Computed values

ZnTe (space group P6422)
functional: r2SCAN+rVV10
formation energy: -0.39 eV atom⁻¹
experimental value: ZnTe (zincblende (B3), F-43m): formation enthalpy -120 kJ/mol (298 K)

Sr2YTaO6 (space group I4/m)
functional: hybrid DFT (HSE06)
formation energy: -3.27 eV atom⁻¹

lithium thulium oxide (space group P2_1/c)
functional: DFT (r2SCAN)
formation energy: -3.27 eV atom⁻¹

K2AgSb (space group Cmcm)
functional: r2SCAN+rVV10
formation energy: -0.48 eV atom⁻¹

ordered Cs0.5Rb0.5F (space group Pmmn)
functional: DFT (r2SCAN)
formation energy: -2.85 eV atom⁻¹

MgHfF6 (space group R-3)
functional: r2SCAN+rVV10
formation energy: -4.01 eV atom⁻¹

NaLiAuIn (space group F-43m)
functional: DFT (r2SCAN)
formation energy: -0.38 eV atom⁻¹

antiperovskite Co3ZnN
functional: DFT (r2SCAN)
formation energy: -0.05 eV atom⁻¹

Nd3Y(BO3)4 (space group Pm)
functional: DFT (r2SCAN)
formation energy: -3.30 eV atom⁻¹

Ru2B3 (space group R-3m)
functional: DFT (r2SCAN)
formation energy: -0.27 eV atom⁻¹

Hf6Be16B7 (space group Fm-3m)
functional: DFT (r2SCAN)
formation energy: -0.10 eV atom⁻¹

PtUO4 (space group C2/m)
functional: r2SCAN+D4
formation energy: -2.27 eV atom⁻¹

MgRh2As (space group Fm-3m)
functional: DFT (r2SCAN)
formation energy: -0.43 eV atom⁻¹

CsCl-type YbAg
functional: r2SCAN+rVV10
formation energy: -0.34 eV atom⁻¹

BiB3S6 (space group Cc)
functional: r2SCAN+rVV10
formation energy: -0.42 eV atom⁻¹

ScPb (space group P4/mmm)
functional: DFT (r2SCAN)
formation energy: -0.43 eV atom⁻¹